Computed values

compound	space group	theory	max abs(m) in Pd atomic spheres [μ_B]	max abs(m) in F atomic spheres [μ_B]
RbPdH2F8	P-1	HSE06	0.42	0.16